crystal; space group; functional; atomic volume [Å³/atom]
Hf3Ti2In; Cmmm; DFT (r2SCAN); 20.4